crystal; symmetry; system; method; mean distance to the nearest neighbour [Å]; shortest distance from V to its first shell of neighbours [Å]; longest distance from V to its first shell of neighbours [Å]
VSiC₂; P3m1, No. 156; +1.6% biaxial strain in the (0001) plane, other dimensions held; PBEsol; 1.916; 1.932; 2.017